Task: estimate the r2SCAN + SOC result for NbS2Br2 [P-1, No. 2].
Answer: 900 K intrinsic carrier concentration 1.6e+16 cm⁻³

Q: What does r2SCAN+rVV10 give for rock-salt BiHo?
A: The one-dimensional r.m.s. amplitude of vibration of holmium atoms at 298 K is 0.091 Å and the one-dimensional r.m.s. amplitude of vibration of bismuth atoms at 298 K is 0.084 Å.

Q: What does r²SCAN give for Na3EuC3O9 [Ama2, No. 40]?
A: The average on-site force constant of Na is 50 N/m, the average on-site force constant of Eu is 215 N/m, the average on-site force constant of C is 887 N/m and the average on-site force constant of O is 384 N/m.

Task: estimate the r2SCAN + SOC result for electrons in CaMg5Bi4 [P-3m1] (remark: The undoped crystal's own electrons and holes change the coefficient by 10 μV/K or more up to 10¹⁹ per cm³ at 300 K, up to 10²⁰ at 600 K and up to 10²⁰ at 900 K, and the second set's often at heavier doping and lower temperature too. Those values hang on the gap, and on giving electrons and holes the same relaxation time. r2SCAN usually makes a gap too narrow. HSE06 gives these bands no gap).
Answer: Seebeck coefficient at 300 K and a carrier concentration of 1e+18 cm⁻³ -74 μV/K, Seebeck coefficient at 300 K and a carrier concentration of 1e+19 cm⁻³ -179 μV/K, Seebeck coefficient at 300 K and a carrier concentration of 1e+20 cm⁻³ -130 μV/K and Seebeck coefficient at 300 K and a carrier concentration of 1e+21 cm⁻³ -18 μV/K

Task: estimate the r2SCAN+U result for Mn3Sr4O10 [Cmce, No. 64] (for T = 600 K).
Answer: lattice thermal conductivity along the a axis within a single 100 nm grain 1.6 W/m·K, b-axis lattice thermal conductivity of a single 100 nm grain 0.96 W/m·K and phonon thermal conductivity in the c direction inside one 100 nm grain 1.4 W/m·K

Task: estimate the r²SCAN result for VAlGd3S7 [P6_3, No. 173] (for T = 300 K).
Answer: cutoff frequency for 50% of the phonon heat transport 36 cm^-1 and cutoff frequency for 90% of the phonon heat transport 118 cm^-1

Q: What does HSE06 + SOC give for holes in CdP4 [P2_1/c, No. 14]?
A: The maximum PF/τ at 300 K with a Seebeck coefficient of at least 100 μV/K in magnitude is 3.4 ×10¹⁰ W/(m K² s).

Q: What does r²SCAN give for orthorhombic FeSi2 (for T = 600 K)?
A: The lattice thermal conductivity is 13 W/m·K, the lattice thermal conductivity κl in the absence of isotopic disorder is 13 W/m·K, the lattice thermal conductivity κL for 100 nm grains is 9.8 W/m·K, the thermal diffusivity α (lattice only) is 4.0 mm²/s, the volumetric heat capacity at constant volume is 3.20 MJ/(m³ K) and the heat-capacity-weighted anharmonic linewidth (% of frequency) is 0.73.

Task: estimate the HSE06 + SOC result for AuAsO3 [C2/m, No. 12].
Answer: intrinsic Seebeck coefficient along the least conductive principal axis at 300 K -235 μV/K, intrinsic Seebeck coefficient along the least conductive principal axis at 600 K -128 μV/K and intrinsic Seebeck coefficient along the least conductive principal axis at 900 K -86 μV/K

Q: What does r²SCAN give for Al9Ca2Sr3 [R-3m, No. 166]?
A: The ρ (I ∥ a) at 300 K is 26 μΩ·cm and the c-axis resistivity at 300 K is 170 μΩ·cm.

Q: What does r2SCAN+rVV10 give for SiS2O8 [C2/m, No. 12] (for T = 600 K)?
A: The third- to second-order force ratio F3/F2 in percent at classical thermal displacements is 16, the percent 4-phonon contribution to τ⁻¹ of heat-carrying phonons is 36 and the off-diagonal contribution to lattice thermal conductivity in percent is 16.

Task: estimate the r²SCAN result for K2AlSO4F3 [Pbcn, No. 60].
Answer: average K vibrational frequency ωav 122 cm^-1, average Al vibrational frequency ωav 446 cm^-1, average S vibrational frequency ωav 693 cm^-1, average O vibrational frequency ωav 522 cm^-1 and average F vibrational frequency ωav 317 cm^-1

Q: What does r2SCAN + SOC give for n-type conduction in SnZnP2 [P-4m2, No. 115] (remark: The undoped crystal's own electrons and holes change the coefficient by 10 μV/K or more up to 10¹⁸ per cm³ at 900 K, and the second set's often at heavier doping and lower temperature too. Those values hang on the gap, and on giving electrons and holes the same relaxation time. r2SCAN usually makes a gap too narrow. HSE06 gives these bands a gap of 1.27 eV)?
A: The maximum PF/τ at 300 K is 5.3 ×10¹⁰ W/(m K² s), the maximum PF/τ at 600 K is 22 ×10¹⁰ W/(m K² s) and the maximum PF/τ at 900 K is 52 ×10¹⁰ W/(m K² s).

Q: What does r²SCAN give for Mg2SmH7 [P4_12_12, No. 92]?
A: The isochoric specific heat capacity (298 K) is 0.533 J g⁻¹ K⁻¹.

Q: What does r²SCAN give for Ba2Si3O8 [P2_1/c, No. 14] (for T = 600 K)?
A: The Λ_median of heat-carrying phonons is 2.2 nm, the median speed of heat-carrying phonons is 2.3 km s⁻¹ and the median phonon lifetime (heat-carrying modes) is 1.4 ps.

Task: estimate the HSE06 + SOC result for n-type conduction in TiPtSr2O6 [I4/m, No. 87].
Answer: Seebeck coefficient at 900 K and a carrier concentration of 1e+18 cm⁻³ -695 μV/K, Seebeck coefficient at 900 K and a carrier concentration of 1e+19 cm⁻³ -497 μV/K, Seebeck coefficient at 900 K and a carrier concentration of 1e+20 cm⁻³ -303 μV/K and Seebeck coefficient at 900 K and a carrier concentration of 1e+21 cm⁻³ -129 μV/K